DFT results

Calculations on an N vacancy with added H and F near the interface of Si3N4 on the polar faces of GaN (1.2 Å into the amorphous Si3N4 from interface 1, the Ga face, (0001), of GaN against Si3N4) with HSE06 (remark: one site in one model; one charge is only metastable; this method missed its lab check) yield an Et − Ev (+1/0), GaN of 4.42 eV and an Et − Ev (+1/-1), GaN of 3.65 eV.